Calculated properties

| compound | system | functional | remark | binding energy offset of the ruthenium 3d5/2 photoemission peak from the substrate's own peak [eV] | initial-state term of ΔEB(Ru 3d5/2) relative to the substrate line [eV] | relaxation contribution to the Ru 3d5/2 chemical shift with respect to the substrate peak [eV] |
|---|---|---|---|---|---|---|
| bare RuAl (110) substrate | Ru atom (in C8H10O2Ru; bonded to 6 C, and to 2 Al of the surface) of reacted tricarbonyl(2,3-dimethylbutadiene)ruthenium (split into C8H10O2Ru (on Al and Ru) and CO (on Ru)), coverage 1.00 per nm² | r2SCAN ΔSCF on r2SCAN+rVV10 geometries | its lab check passed, but had no case like this; other products may be lower; less sure for a transition metal in a compound | 1.12 | 0.90 | 0.22 |